Calculated properties

harmonic phonons (r2SCAN+U, with PBEsol+U's Born charges) predicts that Cu5Ca4O10 (Cmme) has an RMS displacement of Ca along one axis at 298 K (r2SCAN+U) of 0.09 angstrom and an average vibrational frequency of Ca atoms (r2SCAN+U) of 219 cm-1.